Calculated properties

We ran HSE06+D3(BJ) on TeSe3O8 (Ama2) (-3% uniaxial deformation along [010]) and found that its lowest optical phonon at the zone centre (negative if imaginary) is 28.13 cm⁻¹.
When W4ZrSc (F-43m) (-2.25% biaxial (111) strain at constant perpendicular cell length) is calculated with PBEsol, the lowest optical phonon at the zone centre (negative if imaginary) is 130.7 cm⁻¹.
We ran PET-OMat-S (machine-learned potential) on CdIr2Ba (R-3m) and found that its lowest optical phonon at the zone centre (negative if imaginary) is 29.18 cm⁻¹.
When SnBi2CaO6 (R3) is calculated with PBEsol, the lowest optical phonon at the zone centre (negative if imaginary) is 76.98 cm⁻¹, the mean electronic relative permittivity is 5.656, the long-wavelength refractive index (mean over directions) is 2.378 and the birefringence (extraordinary less ordinary index) is -0.078.
We ran r²SCAN on Ni5Re (P-62m) and found that its lowest optical phonon at the zone centre (negative if imaginary) is 139.9 cm⁻¹.
When GaInSe3 (P6_3/mmc) is calculated with vdW-DF3-opt2, the lowest optical phonon at the zone centre (negative if imaginary) is -122.5 cm⁻¹.
We ran PBEsol on GaAg2Y2 (Cmmm) (using the Y2Cu2Ga cell parameters) and found that its lowest optical phonon at the zone centre (negative if imaginary) is 57.33 cm⁻¹.
We ran r²SCAN on ordered Mg1.5Cd0.5OS (C2) and found that its lowest optical phonon at the zone centre (negative if imaginary) is 98.00 cm⁻¹, its mean electronic relative permittivity is 4.087 and its long-wavelength refractive index (mean over directions) is 2.022.
We ran PBEsol on Ge2SiN4 (Imma) (ε_biax = -1.5% in the (001) plane) and found that its lowest optical phonon at the zone centre (negative if imaginary) is 170.4 cm⁻¹, its mean lattice thermal conductivity at 300 K is 62.71 W/(m K) and its mean lattice thermal conductivity at 300 K with a single isotope of each element is 67.56 W/(m K).
When ordered Cs2CdSn0.5Si0.5 (Amm2) (using the Cs4Zn2SnSi cell parameters) is calculated with PBEsol, the lowest optical phonon at the zone centre (negative if imaginary) is 35.74 cm⁻¹.
We ran SevenNet-l3i5 (machine-learned potential) on LaBrClI (Pm) (+3.38% shear strain between [100] and [010]) and found that its lowest optical phonon at the zone centre (negative if imaginary) is 49.60 cm⁻¹.
When InBSb2 (P-4m2) (+1% uniaxial deformation along [100]) is calculated with PET-OMat-S (machine-learned potential), the lowest optical phonon at the zone centre (negative if imaginary) is 30.67 cm⁻¹.
When delafossite CuLaO2 (+2.4% biaxial (0001) strain at constant perpendicular cell length) is calculated with PBEsol+U, the lowest optical phonon at the zone centre (negative if imaginary) is 109.7 cm⁻¹.
We ran MACE-MPA-0 (machine-learned potential) on Ti4CN3 (P2/m) and found that its lowest optical phonon at the zone centre (negative if imaginary) is 214.4 cm⁻¹.
When Zn2Co2Ge (P-3m1) is calculated with optPBE-vdW, the lowest optical phonon at the zone centre (negative if imaginary) is 112.2 cm⁻¹.
When ordered In0.6Al0.4P0.6As0.4 (R3m) is calculated with PET-MAD-S 1.6 (machine-learned potential), the lowest optical phonon at the zone centre (negative if imaginary) is 38.84 cm⁻¹.
We ran rVV10 on Bi3SbS3Te3 (Pm) (-2.4% uniaxial deformation along [010]) and found that its lowest optical phonon at the zone centre (negative if imaginary) is 17.18 cm⁻¹.
When ZnSr2O3 (Imm2) is calculated with SevenNet-l3i5+D3(BJ) (machine-learned potential) (remark: doubtful), the lowest optical phonon at the zone centre (negative if imaginary) is 107.1 cm⁻¹.
We ran r²SCAN+D3(BJ)-ATM on MgSr5O6 (C2/m) and found that its lowest optical phonon at the zone centre (negative if imaginary) is -74.41 cm⁻¹, its mean electronic relative permittivity is 3.534 and its long-wavelength refractive index (mean over directions) is 1.880.
We ran r²SCAN on MoScN3 (Ama2) (+4.5% biaxial (100) strain at constant perpendicular cell length) and found that its lowest optical phonon at the zone centre (negative if imaginary) is -134.3 cm⁻¹.
When GeF4 (I-43m) (at 1 GPa) is calculated with MACE-MPA-0+D3(BJ) (machine-learned potential), the lowest optical phonon at the zone centre (negative if imaginary) is 111.3 cm⁻¹.
When ordered Sn0.5Si0.5C3 (P3m1) is calculated with PBEsol, the lowest optical phonon at the zone centre (negative if imaginary) is 90.75 cm⁻¹.
When InZnAgLi (F-43m) is calculated with HSE06, the lowest optical phonon at the zone centre (negative if imaginary) is 102.7 cm⁻¹.
We ran PET-MAD-S 1.6 (machine-learned potential) on PtIr5 (Cmmm) (ε_biax = +2% in the (001) plane) and found that its lowest optical phonon at the zone centre (negative if imaginary) is 75.24 cm⁻¹.